Calculated properties

Formula & Case & Theory & Remark & Result \\
\hline
0.5 ML O(3-fold hollow)/Mo(110)-(2×1) & S atom (bonded to H and C, and to 2 Mo of the surface) of intact adsorbed EtSH, adsorption density 0.89 nm⁻² & RPBE ΔSCF on r2SCAN+rVV10 geometries & not checked against measurements; at best metastable, as a reacted form is lower & core-level S 2p3/2 binding-energy shift (relative to S bonded to H and C in gaseous EtSH, after adding the adsorbate-free surface's work function) -0.39 eV \\
bare noncrystalline HfO2 & MoCl5 adsorbed on a full inhibitor layer of aniline (bound by aniline → C6H6N* + H*; 1.7 per nm²), lateral cell area: 1.19 nm² & optB88-vdW//r2SCAN+rVV10 & not checked against measurements; includes a rearrangement of the surface; one patch of a glass that a learned potential made & non-dissociative adsorption energy (negative if bound) -2.48 eV \\
clean Si(111)-2×2 with adatoms & band of the antisymmetric Si-H stretch of SiH2 bonded to C and Si (one mode per cell) at the reacting site after the step SiH3CH3(g) → SiH2CH3* + H* (at an adatom and the nearest rest atom (bare Si and bare Si)), lateral cell size 1.5 nm² & r2SCAN+rVV10 & the product may have lower forms & ⟨d⟩ of the stretching bonds 1.490 angstrom; Cartesian harmonic force constant k coupling the two atoms along their bond 16.0 eV/Å² \\
amorphous WO3 with 4.1 OH per nm² (a model of tungsten's native oxide) & MoO2Cl2 adsorbed on a full inhibitor layer of butanethiol (bound by BuSH + OH* → C4H9S* + H2O; 4.1 per nm²), 1.46 nm² cell & transition-state theory on r2SCAN+rVV10 & not checked against measurements; one patch of a glass that a learned potential made; with estimated vibrations & Arrhenius activation energy for molecular desorption (400 °C) 0.76 eV; log10 A (s⁻¹), molecular desorption, 400 °C 17.7; log10 of the first-order rate constant for molecular desorption in s⁻¹ at 250 °C 10.4; log10 of the first-order rate constant for molecular desorption in s⁻¹ at 400 °C 12.0; log10 of the first-order rate constant for molecular desorption in s⁻¹ at 550 °C 13.1 \\
amorphous SiO2 with 4.1 OH per nm² & band of the antisymmetric deformation of CH3 bonded to N (the lower in wavenumber of 2 such; 2 modes per cell) at the reacting site after the step O-H* + O-Hf(NEtMe)3* → (O)2Hf(NEtMe)2* + HNEtMe (earlier: Hf(NEtMe)4 binds at O-H and loses NEtMe as HNEtMe), 1.5 nm² cell & DFT (PBEsol) & such values missed their lab check in r2SCAN+rVV10; one small patch, and a learned potential made the glass; the product may have lower forms & intensity-weighted mean harmonic frequency 1388 cm^-1 \\
Ge(001)-(2×1) with no spectator adsorbates around the reaction site & reaction H* + H* → H2(g) (recombinative desorption) at the two atoms of one dimer (Ge-H and Sn-H), 2.56 nm² slab cell & r2SCAN+rVV10 & the surface rearranged as it relaxed & ZPVE correction to the activation barrier -0.08 eV; ΔE_ZPE of the reaction, with the products at infinite separation -0.11 eV \\
amorphous InGaZnO4 with a low mass density of 5.24 g cm⁻³ & O atom (of a hydroxyl; neighbours Ga at 1.88 Å (which has 4 O), In at 2.17 Å (5 O); H at 0.977 Å; 0.98 Å from the defect) at interstitial H (charge +1; as a hydroxyl; nearest metals Ga at 2.3 Å, Zn at 2.5 Å, In at 2.6 Å, Ga at 2.8 Å and Zn at 3.4 Å), 1 eV smearing, energy calibration from the experimental ZnO peak position & LAK with a full core hole on r2SCAN geometries & such values missed their lab check; a learned potential made the glass; includes a lasting rearrangement of the glass & O K-edge absorption onset at a cross section of 0.25 Mb 533.69 eV; center of gravity of the O K-edge absorption from 528 to 548 eV 539.28 eV; X-ray absorption peak energy Ep (O K edge, 1st of 2 peaks) 536.2 eV; energy of the 2nd of 2 peaks in the O K-edge XANES 538.8 eV \\
β-ZrF4(100) decorated with a single ZrF4 unit & reaction Zr(py)* + pyridine(g) → Zr(py)2* (py = pyridine) at the added Zr atom (originally bonded to 6 F), lateral cell area of 1.54 nm² & rev-vdW-DF2//r2SCAN+rVV10 & not checked against measurements; a state may be metastable; crowded by its periodic images & ligand uptake energy (negative = exothermic) -1.19 eV \\